r2SCAN gives the Zr–C complex (Zr_Al–C_O) in sapphire (aluminum oxide) (remark: C_O–Zr_Al(+5) may not be converged; the host may rearrange around C_O–Zr_Al(+5); C_O(+4) may not be converged) a binding energy (C_O^{4+} + Zr_Al^{+} ⇌ (C_O–Zr_Al)^{5+}, positive if bound) of -1.35 eV. HSE06 predicts that the Ta–Hf complex (Ta_Zr–Hf_Zr) in baddeleyite (zirconium dioxide) has a binding energy (Fermi level at the host's own trapped hole's level, positive if bound) of 0.01 eV, a binding energy (EF = Ev + Eg/2, positive if bound) of 0.01 eV, a binding energy (n-type limit, EF = Ec, positive if bound) of 0.00 eV and a binding energy (neutral defects, positive if bound) of 0.00 eV. PBE0 gives the Mg–La complex (Mg_Hf–La_Hf) in baddeleyite-type hafnia a binding energy (La_Hf^{-} + Mg_Hf^{2-} ⇌ (La_Hf–Mg_Hf)^{3-}, positive if bound) of -0.14 eV. HSE06 gives Mg on Sc's site next to Mg on Sc's site in cubic Sc2O3 (Ia-3) (remark: the host may rearrange around Mg_Sc–Mg_Sc(+2); the host may rearrange around Mg_Sc(+1)) a binding energy (Mg_Sc^{+} + Mg_Sc^{+} ⇌ (Mg_Sc–Mg_Sc)^{2+}, positive if bound) of 0.89 eV. r2SCAN predicts that the vacancy–Ti complex (V_Mg–Ti_Mg) in magnesia has a binding energy (Ti_Mg^{2+} + V_Mg^{0} ⇌ (Ti_Mg–V_Mg)^{2+}, positive if bound) of 0.66 eV, a binding energy (Ti_Mg^{2+} + V_Mg^{-} ⇌ (Ti_Mg–V_Mg)^{+}, positive if bound) of 1.32 eV, a binding energy (Ti_Mg^{2+} + V_Mg^{2-} ⇌ (Ti_Mg–V_Mg)^{0}, positive if bound) of 2.01 eV, a binding energy (Ti_Mg^{+} + V_Mg^{2-} ⇌ (Ti_Mg–V_Mg)^{-}, positive if bound) of 1.10 eV and a binding energy (Ti_Mg^{0} + V_Mg^{2-} ⇌ (Ti_Mg–V_Mg)^{2-}, positive if bound) of 0.18 eV. r2SCAN predicts that the N–Ge complex (N_O–Ge_Ga) in monoclinic gallium(III) oxide (remark: Ge_Ga–N_O(+5) is lower with its parts further apart; Ge_Ga–N_O(+5) may not be converged) has a binding energy (Ge_Ga^{+} + N_O^{4+} ⇌ (Ge_Ga–N_O)^{5+}, positive if bound) of -1.71 eV. HSE06 gives La on Ca's site next to La on Ca's site in CaF2 (Fm-3m) (remark: the host may rearrange around La_Ca–La_Ca(-1); the host may rearrange around La_Ca(-1)) a binding energy (La_Ca^{-} + La_Ca^{0} ⇌ (La_Ca–La_Ca)^{-}, positive if bound) of 1.24 eV. PBE0 predicts that the N–N complex (N_O–N_O) in hexagonal lanthana (P-3m1) (remark: N_O–N_O(+4) may not be converged; the host may rearrange around N_O(+2); a level of N_O–N_O may be missing) has a binding energy (N_O^{2+} + N_O^{2+} ⇌ (N_O–N_O)^{4+}, positive if bound) of 3.75 eV. HSE06 gives the P–Au complex (P_Si–Au_Si) in silicon a binding energy (Au_Si^{0} + P_Si^{+} ⇌ (Au_Si–P_Si)^{+}, positive if bound) of 0.54 eV, a binding energy (Au_Si^{-} + P_Si^{+} ⇌ (Au_Si–P_Si)^{0}, positive if bound) of 0.94 eV and a binding energy (Au_Si^{-} + P_Si^{+} + e⁻ ⇌ (Au_Si–P_Si)^{-}, positive if bound) of 1.27 eV. HSE06 gives the vacancy–Zr complex (V_N–Zr_Al) in aluminum nitride a binding energy (Zr_Al^{+} + V_N^{2+} ⇌ (Zr_Al–V_N)^{3+}, positive if bound) of -0.68 eV, a binding energy (Zr_Al^{+} + V_N^{+} ⇌ (Zr_Al–V_N)^{2+}, positive if bound) of -0.29 eV, a binding energy (Zr_Al^{+} + V_N^{0} ⇌ (Zr_Al–V_N)^{+}, positive if bound) of 1.26 eV, a binding energy (Zr_Al^{0} + V_N^{0} ⇌ (Zr_Al–V_N)^{0}, positive if bound) of 2.57 eV, a binding energy (Zr_Al^{0} + V_N^{-} ⇌ (Zr_Al–V_N)^{-}, positive if bound) of 3.14 eV and a binding energy (Zr_Al^{-} + V_N^{-} ⇌ (Zr_Al–V_N)^{2-}, positive if bound) of 3.55 eV. HSE06 predicts that the F–Zr complex (F_i–Zr_Si) in alpha-quartz silicon dioxide (P3_221) (remark: Zr_Si–F_i(+1) can rearrange into a lower defect; Zr_Si–F_i can rearrange into a lower defect; the host may rearrange around Zr_Si–F_i(+1); F_i(+1) can rearrange into a lower defect; F_i can rearrange into a lower defect) has a binding energy (Zr_Si^{0} + F_i^{+} ⇌ (Zr_Si–F_i)^{+}, positive if bound) of 0.82 eV. HSE06 predicts that the F–O complex (F_i–O_N) in gallium(III) nitride (remark: F_i can rearrange into a lower defect) has a binding energy (EF = Ev + Eg/2, positive if bound) of 0.99 eV, a binding energy (n-type limit, EF = Ec, positive if bound) of 0.99 eV and a binding energy (neutral defects, positive if bound) of 3.51 eV. HSE06 gives B on Si's site next to P on Si's site in HfSiO4 (I41/amd) a binding energy (B_Si^{+} + P_Si^{+} ⇌ (B_Si–P_Si)^{2+}, positive if bound) of -0.23 eV, a binding energy (B_Si^{0} + P_Si^{+} ⇌ (B_Si–P_Si)^{+}, positive if bound) of 0.05 eV, a binding energy (B_Si^{-} + P_Si^{+} ⇌ (B_Si–P_Si)^{0}, positive if bound) of 0.27 eV and a binding energy (B_Si^{-} + P_Si^{-} ⇌ (B_Si–P_Si)^{2-}, positive if bound) of -0.22 eV. r2SCAN predicts that Al on Zr's site next to Sc on Hf's site in HfZrO4 (Pc) (an ordered alloy) (remark: Al_Zr–Sc_Hf(+2) can rearrange into a lower defect; the host may rearrange around Al_Zr–Sc_Hf(+2); Al_Zr–Sc_Hf can rearrange into a lower defect; the host may rearrange around Al_Zr(+1); the host may rearrange around Sc_Hf(+1)) has a binding energy (Al_Zr^{+} + Sc_Hf^{+} ⇌ (Al_Zr–Sc_Hf)^{2+}, positive if bound) of 0.71 eV. r2SCAN gives the S–N complex (S_C–N_C) in carbon (Fd-3m) (remark: N_C–S_C(-1) has rearranged away from the named sites) a binding energy (N_C^{-} + S_C^{0} ⇌ (N_C–S_C)^{-}, positive if bound) of 3.24 eV. PBE0 predicts that the vacancy–Hf complex (V_Ge–Hf_Ge) in α-quartz germania (remark: Hf_Ge–v_Ge(-2) can rearrange into a lower defect; v_Ge can rearrange into a lower defect) has a binding energy (Hf_Ge^{0} + V_Ge^{2-} ⇌ (Hf_Ge–V_Ge)^{2-}, positive if bound) of 1.56 eV. HSE06 gives the O–Mg complex (O_C–Mg_Si) in 4H-silicon carbide a binding energy (p-type limit, EF = Ev, positive if bound) of 1.71 eV, a binding energy (EF = Ev + Eg/2, positive if bound) of 3.56 eV, a binding energy (n-type limit, EF = Ec, positive if bound) of 1.84 eV and a binding energy (neutral defects, positive if bound) of 6.17 eV. PBE0 gives the La–Al complex (La_Zr–Al_Si) in zirconium orthosilicate (I4_1/amd) a binding energy (Al_Si^{0} + La_Zr^{-} ⇌ (Al_Si–La_Zr)^{-}, positive if bound) of 0.04 eV and a binding energy (Al_Si^{-} + La_Zr^{-} ⇌ (Al_Si–La_Zr)^{2-}, positive if bound) of -0.43 eV. HSE06 predicts that the S–Cu complex (S_O–Cu_Zn) in zinc(II) oxide (remark: Cu_Zn–S_O(+4) may not be converged; Cu_Zn–S_O can rearrange into a lower defect; the host may rearrange around S_O(+2)) has a binding energy (p-type limit, EF = Ev, positive if bound) of 1.21 eV. r2SCAN predicts that the F–Mg complex (F_i–Mg_Zn) in IGZO (P2/m) (ordered alloy) (remark: Mg_Zn–F_i(+1) can rearrange into a lower defect; Mg_Zn–F_i can rearrange into a lower defect; the host may rearrange around Mg_Zn–F_i(+1); F_i(+1) can rearrange into a lower defect; F_i can rearrange into a lower defect) has a binding energy (Mg_Zn^{0} + F_i^{+} ⇌ (Mg_Zn–F_i)^{+}, positive if bound) of 0.27 eV. PBE0 predicts that Mg on B's site next to N on B's site in h-BN (P63/mmc) (remark: Mg_B–N_B(-2) has rearranged away from the named sites; some electrons of Mg_B–N_B(-2) may be the host's own; the host may rearrange around Mg_B–N_B(-2); the host may rearrange around N_B(-1)) has a binding energy (Mg_B^{-} + N_B^{-} ⇌ (Mg_B–N_B)^{2-}, positive if bound) of 0.69 eV. PBE0 predicts that Al on Si's site next to C on Si's site in β-Si3N4 (P63/m) (remark: the host may rearrange around Al_Si–C_Si(+1)) has a binding energy (Al_Si^{0} + C_Si^{+} ⇌ (Al_Si–C_Si)^{+}, positive if bound) of 0.62 eV. HSE06 predicts that the Ti–C complex (Ti_In–C_O) in bixbyite indium(III) oxide (remark: C_O–Ti_In(+7) has rearranged away from the named sites; the host may rearrange around C_O–Ti_In(+7); C_O–Ti_In(+7) may not be converged; C_O(+6) may not be converged) has a binding energy (Fermi level at the host's own trapped hole's level, positive if bound) of -1.03 eV. r2SCAN gives the As–Ag complex (As_Te–Ag_Cd) in cadmium telluride a binding energy (Ag_Cd^{-} + As_Te^{-} ⇌ (Ag_Cd–As_Te)^{2-}, positive if bound) of -0.53 eV. HSE06 gives Cl on O's site next to Cl on O's site in Cu2O (Pn-3m) a binding energy (Cl_O^{+} + Cl_O^{+} ⇌ (Cl_O–Cl_O)^{2+}, positive if bound) of -0.11 eV and a binding energy (Cl_O^{0} + Cl_O^{+} ⇌ (Cl_O–Cl_O)^{+}, positive if bound) of 0.80 eV.